formula & symmetry & case & functional & atomic volume [A^3/atom] \\
\hline
cubic CSe$_{2}$ (carbon diselenide) & No. 205 & - & rVV10 & 28.9 \\
rhombohedral C$_{4}$Cl$_{6}$ & No. 166 & at 4.5 GPa & HSE06+D3 & 18.2 \\
tetragonal AgZnTe$_{2}$ & No. 122 & uniaxial strain ε = -1.5% along [110] & PBEsol & 28.7 \\
tetragonal MnFe$_{3}$ & No. 123 & - & r2SCAN & 11.5 \\
tetragonal Nb$_{3}$Al$_{2}$ & No. 127 & - & PET-MAD-S 1.6 (machine-learned potential) & 17.1 \\
tetragonal SrRu$_{2}$Sn$_{2}$ & No. 139 & - & r2SCAN & 22.9 \\
hexagonal ScSH & No. 187 & - & PET-OMAD-S (machine-learned potential) & 12.0 \\
monoclinic Sn$_{2}$Ge$_{5}$Se$_{3}$Te$_{4}$ & No. 8 & - & PBEsol & 26.5 \\
tetragonal BaCuAg$_{2}$In & No. 107 & - & PET-OMat-S (machine-learned potential) & 25.1 \\
tetragonal Zr$_{2}$MoGe$_{2}$ & No. 127 & +2% (100) biaxial strain & r2SCAN & 18.2 \\
cubic Cs$_{6}$TeSO$_{8}$F$_{2}$ & No. 216 & +1.5% (111) biaxial strain & PET-OMAD-S (machine-learned potential) & 24.8 \\
tetragonal Ir$_{3}$Al & No. 140 & +1% (001) biaxial strain & r2SCAN & 14.2 \\
monoclinic ScAgTeSe & No. 10 & - & PBEsol & 23.2 \\
Co2Ag3Al2 & C2/m & -1.6% biaxial strain in the (001) plane & MACE-MPA-0 (machine-learned potential) & 14.6 \\
SrPd4O8 & R-3m & +3% biaxial strain in the (0001) plane & PBEsol & 15.1 \\
tetragonal CsBe$_{4}$As$_{3}$ & No. 123 & - & CHGNet 0.3.0 (machine-learned potential) & 18.7 \\